rev-vdW-DF2//r2SCAN+rVV10 predicts that the reaction Y* + 3 F* + HCOOH(g) → Y vacancy + YF2(HCOO)(g) + HF(g) at a top Y atom (originally bonded to 3 O and 3 F) on fluorinated bixbyite Y2O3(111), with 3.1 F per nm² (1.94 nm² cell) (remark: r2SCAN+rVV10 missed its lab check on which materials etch) has an overall reaction energy, normalised to the number of atoms removed of 7.52 eV.

PBEsol ΔSCF on r2SCAN+rVV10 geometries gives a C atom (in a molecule with no bond to the surface; bonded to 2 H, C and S) of intact adsorbed BuSH on SiO₂ (amorphous, 4.1 surface OH per nm²) (surface coverage 0.69 nm⁻²) (remark: its lab check passed, but had no case like this; one small patch, and a learned potential made the glass; the surface is metastable, as it has a lower form) an E_B(C 1s) (adsorbate-free surface E_vac = 0, calibrated to one experimental line) of 291.29 eV.

BEEF-vdW on rescaled rev-vdW-DF2 geometries gives substitutional O at the Si site 2.5 Å below the Ni/Si-terminated NiSi(111) surface (off-site relaxation of O, indices for a cell with b < a < c) (remark: the same calculation in rev-vdW-DF2 missed its lab check on pure metals; a whole plane shifted sideways, so it may depend on the slab's size; metastable, as the impurity lies over 1 eV lower away from the site; reference state: a whole plane shifted sideways, so it may depend on the slab's size) an energy of segregation from the corresponding site 4.9 Å deep to this site (negative if favorable) of -0.02 eV.

r2SCAN+rVV10 predicts that a free-standing (100) film of 6 cation layers cut from monoclinic (P21/c) Hf0.5Zr0.5O2 (Hf and Zr in alternate planes, with 1 HCl taken up on each face per 27 Å² cell) (remark: not checked against measurements; sensitive to the arrangement of H) has a mean bond length of Cl bound to 1 cation (at the face with the lower vacuum level) of 2.46 Å, a mean Bader charge of Cl bound to 1 cation (at the face with the lower vacuum level) of -0.67 e, an average bond length d_avg of O coordinated to 2 metal atoms at the surface with lower E_vac of 1.95 Å, a ⟨q_Bader⟩ of O bound to 2 cations at the lower-E_vac surface of -1.18 e, an average bond length d_avg of O coordinated to 4 metal atoms at the surface with lower E_vac of 2.21 Å and a ⟨q_Bader⟩ of O bound to 4 cations at the lower-E_vac surface of -1.37 e.

HSE06 (partly with r2SCAN force constants) + T-matrix and Boltzmann transport predicts that a substitutional F dopant (F_C) in diamond (C) ([defect] = 1×10²⁰ cm⁻³, q = +1, ignoring scattering from mobile carriers) (remark: the same calculation in r2SCAN missed its lab check on dopants that give free carriers; from a small supercell, whose images affect the defect strongly) has a ⟨τ_ph-def⁻¹⟩ at 4 THz (mass difference only) of 0.014 ns⁻¹, a ⟨τ_ph-def⁻¹⟩ at 6 THz (mass difference only) of 0.078 ns⁻¹, a ⟨τ_ph-def⁻¹⟩ at 8 THz (mass difference only) of 0.28 ns⁻¹, a ⟨τ_ph-def⁻¹⟩ at 12 THz (mass difference only) of 2.2 ns⁻¹, a ⟨τ_ph-def⁻¹⟩ at 16 THz (mass difference only) of 15 ns⁻¹ and a ⟨τ_ph-def⁻¹⟩ at 24 THz (mass difference only) of 25 ns⁻¹.

r2SCAN predicts that an In atom (bonded to 5 O at 2.05 to 2.16 Å) in amorphous In-Ga-Zn oxide (In:Ga:Zn = 10:1:1) (defect-free, quenched sample 1) (remark: such values missed their lab check, which had only other elements; a learned potential made the glass) has a ¹¹⁵In NQCC (C_Q) of -204 MHz and an electric field gradient asymmetry parameter of 0.86.

r2SCAN+rVV10//rev-vdW-DF2 predicts that the reaction 2 NiSi(s) + NiCl2(g) → 3/2 Ni2Si(s) + 1/2 SiCl4(g) (remark: this method missed its lab check, putting depositions too far uphill) has a reaction energy without zero-point or thermal corrections of -3.12 eV, a Gibbs free energy change at 200 °C for gaseous reactants and products each at 1 bar of -2.62 eV, a Gibbs free energy change at 300 °C for gaseous reactants and products each at 1 bar of -2.52 eV and a Gibbs free energy change at 400 °C for gaseous reactants and products each at 1 bar of -2.42 eV.

RPBE gives chlorine adatom on a clean tantalum (110) surface (coverage of 0.81 nm⁻²) (remark: the same calculation in r2SCAN+rVV10 missed its lab check) an adsorption energy (negative if bound) of -4.27 eV and an adsorption energy with respect to 1/2 Cl₂(g) of -2.98 eV.

r2SCAN+rVV10 gives single Nb atom on freestanding pristine monolayer 1H-MoS₂ (remark: not checked against measurements; a trap on the path costs more to leave; assumes that the spin changes freely) a trans-sheet penetration energy barrier measured from the as-landed position of 2.19 eV.

RPBE//rev-vdW-DF2 predicts that the surface reaction NH₃_ads + F_ads → NH₂_ads + HF_ads on Si-terminated NbSi₂(10-12) (remark: not checked against measurements) has a reaction energy for separately adsorbed reactants and products of 0.56 eV.

PBEsol ΔSCF on r2SCAN+rVV10 geometries gives an O atom (bonded to Mo, and to Hf of the surface) of intact adsorbed MoO2Cl2 on amorphous HfO2 with 6.7 OH per nm² (coverage 0.84 per nm²) (remark: its lab check passed, but had no case like this; one small patch, and a learned potential made the glass) an E_B(O 1s) (adsorbate-free surface E_vac = 0, calibrated to one experimental line) of 535.59 eV and an E_B(O 1s) − E_B(substrate O 1s) of 1.08 eV.

r2SCAN+rVV10 gives the reaction Ge2H6(g) → GeH3* + GeH3* (dissociative adsorption; GeH3 goes to the Si atom and GeH3 to the Ge atom) at the two atoms of one dimer (bare Si and bare Ge) on Si(001)-(2×1):H surface, apart from the reacting sites (in-plane supercell area 2.36 nm²) (remark: this method missed its lab check on barriers; a lower path may exist; other bonds change too; the product isn't quite the equation's) a reverse activation barrier E_a(rev) of 1.28 eV.